Simulation summary

Crystal  Space group  Theory  Result
Pd7SnGe2  I4/mmm  DFT-HSE06  theoretical band gap 0.0 eV
La6In2CN  Fm-3m  DFT-r2SCAN  shortest La–N bond length 2.59 Å; shortest La–C bond length 2.61 Å; shortest La–In bond length 3.68 Å
AgIn4F12  I4/mmm  DFT-r2SCAN  bare conduction-electron plasma energy E_p 2.62 eV; lowest plasmon frequency 1.81 eV; interband transition threshold 7.91 eV; transparency window width above the plasmon energy 6.10 eV; solar absorptance α_s (opaque) 61 %; daylight transmittance of a 10 nm film 98 %
Na2TlSbBr6  R3  r2SCAN+rVV10  electron eff. mass (ab plane) 1.7 m_0; effective mass of electrons along the crystallographic c axis 1.5 m_0